Calculated properties

According to r2SCAN molecular dynamics, the recoil ejection of Hf from the surface of bare monoclinic HfO2(-111) (kick 50° from the outward normal at a random open azimuth to the Hf atom, which has 6 Hf-O bonds to the surface and lies 0.91 Å below the highest atom, 1.31 nm² cell at 0 K, one trajectory after a recoil of 37.87 eV, the departing fragment being the kicked atoms with any ligands that hung on them, less any that have broken away) has a magnetic moment within the departing fragment's atomic spheres at 113.16 fs of 0.40 μ_B, a magnetic moment within the departing fragment's atomic spheres at 141.49 fs of 0.00 μ_B, a magnetic moment within the departing fragment's atomic spheres at 176.2 fs of 0.00 μ_B and a magnetic moment within the departing fragment's atomic spheres at 205.92 fs of 0.00 μ_B.